formula & system & theory & H3O center-of-mass kinetic energy along the surface normal at 6.71 fs [eV] & H3O center-of-mass kinetic energy along the surface normal at 13.71 fs [eV] & H3O center-of-mass kinetic energy along the surface normal at 20.67 fs [eV] & H3O center-of-mass kinetic energy along the surface normal at 27.59 fs [eV] & H3O center-of-mass kinetic energy along the surface normal at 34.38 fs [eV] & H3O center-of-mass kinetic energy along the surface normal at 42.41 fs [eV] \\
\hline
initially bare monoclinic HfO2(-111), then modified (added HBr: 10.7 per nm²) & recoil ejection of H3O from the surface, kick along the outward normal to the group H3O as a whole, which has no covalent bonds to the surface and whose O lies 1.57 Å below the highest atom, 1.31 nm² cell at 0 K, one trajectory after a recoil of 6.125 eV & r2SCAN molecular dynamics & 5.86 & 5.33 & 4.99 & 4.75 & 4.43 & 4.02 \\